Calculated properties

## monoclinic Ba2GeAsP (space group P21/m, monoclinic)
r2SCAN+rVV10 results
CIELAB lightness: 63
a* coordinate in CIELAB color space: 1
CIELAB b*: -1
metric chroma C*_ab: 1

## monoclinic Pd4Ag2Au3 (space group C2/m, monoclinic)
r²SCAN results
remark: metallic, and in good metals electrons carry most of the heat
bulk modulus divided by modulus of rigidity: 3.68
longitudinal sound velocity: 3.87 km/s
transverse wave speed c_T: 1.73 km/s
mean acoustic wave velocity: 1.95 km/s
Debye temperature θ_D: 229 K
κ_min: 0.64 W m⁻¹ K⁻¹